Calculated properties

[HSE06 ΔSCF on r2SCAN geometries] amorphous Ga-Zn mixed oxide with a molar Ga-to-Zn ratio of 5:1, O atom (neighbours Ga at 1.83 Å (which has 4 O), Ga at 1.91 Å (4 O), Zn at 1.99 Å (4 O); 2.49 Å from the defect) at interstitial H (charge -1; as H on metal; nearest metals Ga at 1.6 Å, Ga at 2.3 Å, Ga at 2.8 Å, Ga at 2.9 Å and Zn at 3.0 Å) (remark: not checked against measurements; a learned potential made the glass; usually not the lowest form at this charge; without the cell's charged background, about 0.2 eV higher per unit of positive charge): O 1s binding energy relative to the average for oxygen in the defect-free film = -0.32 eV
[r2SCAN+rVV10] Y/Ta co-substituted Pca2₁ Hf₀.₅Zr₀.₅O₂ (Y on 6.25% of cation sites, Ta on 6.25% of cation sites), (001)-oriented film at 0% epitaxial strain, biaxial, one Hf₁₄Zr₁₄Y₂Ta₂O₆₄ special quasirandom structure, uniform switching in which polar layers become spacers and vice versa: V/N_cation at the transition state = 33.72 Å^3, calculated band gap (at the transition state) = 4.39 eV
[r2SCAN meta-GGA] amorphous Ga-Zn mixed oxide with a molar Ga-to-Zn ratio of 1:2, O atom (bonded to 2 Ga and 1 Zn; 3.28 Å from the defect) at an O vacancy (charge +2; the missing O was bonded to 1 Ga and 3 Zn; nearest metals Zn at 2.3 Å, Zn at 2.4 Å, Zn at 2.7 Å, Ga at 3.0 Å and Ga at 3.5 Å) (remark: not checked against measurements; a learned potential made the glass; without the cell's charged background, about 0.2 eV higher per unit of positive charge; with the core hole its sign may differ): initial-state oxygen 1s core-electron binding energy minus its mean value in the film without defects = -0.10 eV, initial-state O 1s core-level shift (CLS) from the same atom's binding energy in the pristine structure = -0.02 eV
[HSE06 hybrid DFT] baddeleyite-type HfO₂, substitutional Sc on the Hf site complexed with substitutional Sn on the Hf site (ScHf–SnHf), charge 0, spin 1/2, about C1 symmetry, nucleus: Hf with 7 O at 2.03 to 2.21 Å, 2.14 Å from the atom with the most spin (remark: the isotropic part lacks core polarization): Hf-177 isotropic HFCC = -18.8 MHz, ¹⁷⁷Hf dipolar HFC A_dip (A∥ = A_iso + 2A_dip) = -0.80 MHz
[DFT (PBEsol)] Al (Fm-3m), randomly distributed F_Al substitutional defects, defect-to-lattice-site ratio 12.0:100 (remark: the lattice partly rebuilt itself on relaxing): typical nearest-neighbour F–F separation = 2.50 Å, typical dNN(F→Al) = 1.86 Å, typical nearest-neighbour Al–Al separation = 2.75 Å
[PBEsol on HSE06 geometries] MgO (Fm-3m), substitutional Zn on the Mg site (ZnMg), charge +1, spin 1/2, about D2h symmetry, nucleus: Mg with 6 O at 2.07 to 2.13 Å, 2.13 Å from the atom with the most spin, mean of 4 alike (remark: not a gapped ground state in this method; the isotropic part lacks core polarization): ²⁵Mg isotropic hyperfine coupling constant = 0.83 MHz, anisotropic ²⁵Mg hyperfine coupling constant b (A∥ = a + 2b) = 0.06 MHz
[r2SCAN meta-GGA] HfZrO₄ (Pc), substitutional C on the O site complexed with substitutional Sr on the Hf site (CO–SrHf), polar orthorhombic phase, Hf and Zr in alternate (001) planes, charge -1, at a 3-fold site of O, C1 symmetry, atom: the defect's C, with 1 O, 2 Hf, 1 Zr and 1 Sr as neighbours: Einstein frequency along the stiffest axis (all other atoms fixed) = 755 cm⁻¹, single-atom vibrational frequency along the axis of intermediate stiffness with all other atoms frozen = 699 cm⁻¹, Einstein-oscillator wavenumber ν̃_E for one atom vibrating along its axis of smallest force constant in an otherwise rigid lattice = 400 cm⁻¹
[HSE06 on r2SCAN geometries] Br-doped cubic ZnS (F-43m) with 3.12% of the S sites substituted (8.0×10²⁰ cm⁻³), non-SOC calculation, ordered array of neutral impurities, host at its undoped r2SCAN lattice constants (remark: this method missed its lab check): calculated ΔEg (undoped host, same electron density, jellium background) = -0.094 eV
[DFT (PBEsol)] NbN (Fm-3m), one-dimensional strain normal to (111), laterally clamped (remark: in r2SCAN the structure is unstable, or nearly so, even before it's strained): true tensile stress at 54% strain = 85.6 GPa, true tensile stress at 57% strain = 84.9 GPa, true tensile stress at 60% strain = 83.6 GPa
[rev-vdW-DF2] bare Ta(110), ordered monolayer of the phosphonic acid C7H9O3P (R-PO(OH)2 → RPO3H* + ½ H2, R = benzyl), 3.72 molecules per nm², 2 per cell (remark: not checked against measurements): per-molecule reaction energy ΔEr (from the uncoated surface and gaseous reactant, ΔEr < 0 favorable) = -3.53 eV, reaction energy per unit area relative to the uncoated surface and gas-phase molecules (negative = favorable) = -13.1 eV/nm², substrate workfunction (WF) before SAM deposition = 4.98 eV
[HSE06 hybrid DFT] near-interfacial V_O defect with one S atom added, a-SiO₂ on a-InGaZnO₄, model #2, d_int = 0.4 Å (in a-SiO₂, from interface #1) (remark: one site in one model; the defect moves or rebonds away from this site; includes a wider rearrangement of the stack; this method missed its lab check): ε(+3/+2) − E_VBM, a-InGaZnO₄ = 0.96 eV
[r2SCAN molecular dynamics] (111)-oriented copper with 4.6 × 10¹⁴ fluorine atoms/cm² added to its bare surface, recoil ejection of Cu from the surface, Cu launched straight out along the surface normal, E_recoil = 5.57 eV, 9×Cu-Cu + 1×Cu-F bonds, 1.45 Å under the highest atom, A = 0.66 nm², T = 0 K, one run (remark: may be off, as the trajectory didn't conserve energy well): attractive force drawing Cu back to the surface after 14.14 fs = 1.61 eV/Å, attractive force drawing Cu back to the surface after 26.02 fs = 1.55 eV/Å, attractive force drawing Cu back to the surface after 41.41 fs = 1.38 eV/Å, attractive force drawing Cu back to the surface after 58.52 fs = 1.64 eV/Å, attractive force drawing Cu back to the surface after 77.91 fs = 1.51 eV/Å, attractive force drawing Cu back to the surface after 100.79 fs = 1.14 eV/Å
[r2SCAN on r2SCAN+rVV10 geometries] bare w-ZnO(10-10), F atom (in F4W; bonded to W; one of 3 alike) of the adsorbed product of the step WF5* → WF4* + F* (earlier: WF6 dissociates at its bond to F), areal coverage of 0.75 per square nanometer (remark: the product may have lower forms): initial-state Bader charge of F (no core hole) = -0.64 e, initial-state F 1s CLS range over like atoms (max − min) = 0.25 eV
[r2SCAN+rVV10//rev-vdW-DF2] splitting of surface-bound SiCl₃I into surface-bound SiCl₂I and one chlorine adatom on the molybdenum/silicon-terminated (110) face of tetragonal MoSi₂ (remark: the same calculation in rev-vdW-DF2 missed its lab check; the barrier may be too low, as DFT didn't follow the whole path): energy barrier for the surface reaction from the adsorbed initial state = 0.31 eV, transition-state energy relative to the gas-phase reactant = -1.82 eV
[HSE06-D3(BJ)//r2SCAN+rVV10 with a CCSD(T) cluster correction] β-Si₃N₄(0001) surface with 6.0 NH₂/nm² and 6.0 NH/nm², reaction Si-N-H* + BCl3 → Si-N-BCl2* + HCl (next cycle's ligand exchange; following N-H* + SiCl4 → N-SiCl3* + HCl and then N-SiCl3* + NH3 → N-SiCl2(NH2)* + HCl and then N-SiCl2(NH2)* + NH3 → N-SiCl(NH2)2* + HCl and then N-SiCl(NH2)2* + NH3 → N-Si(NH2)3* + HCl; the grafted Si is bonded to one NH of the surface), slab area 1.50 nm² per cell (remark: r2SCAN+rVV10 missed its lab check on barriers): ΔE‡ relative to the adsorbed reactants = 1.12 eV, ΔE‡ relative to separated reactants = -0.70 eV, ΔE‡_rev (adsorbed products → TS) = 0.25 eV, overall Ea (max. rise from any state to a later state, incl. desorption) = 1.12 eV
[r2SCAN on r2SCAN+rVV10 geometries] uncovered (110) face of molybdenum, surface Mo atom (bonded to H and 10 Mo, and to Si of the adsorbate; level with the adsorbate-free surface's top heavy atom; one of 2 alike) beside intact adsorbed SiH2(NEt2)2, areal coverage of 0.65 per square nanometer (remark: at best metastable, as a reacted form is lower): initial-state Bader charge of Mo (no core hole) = 0.10 e, atoms-in-molecules (AIM) charge on Mo with the core vacancy present and its charge counted = -0.39 e